First-principles data

RaAlH5 [Pna21] | DFT (r2SCAN) | mean electron mass 0.65 electron masses
K1 O8 S2 V1 [C2/m] | r2SCAN+U | mean electron mass 13.00 electron masses
K4H3Br [P-3m1] | r2SCAN+rVV10 | mean electron mass 0.56 electron masses
Ba1 Cu3 Ga1 S4 [P3_221] | DFT (r2SCAN) | mean electron mass 0.20 electron masses
Pb2O(OH)I [C2/m] | r2SCAN+rVV10 | mean electron mass 0.56 electron masses
H5 K3 Pt1 [P4/mbm] | DFT (r2SCAN) | mean electron mass 1.20 electron masses
KNiRhS3 [P21/m] | DFT (r2SCAN) | mean electron mass 8.90 electron masses
AlN [F-43m] | DFT (r2SCAN) | mean electron mass 0.38 electron masses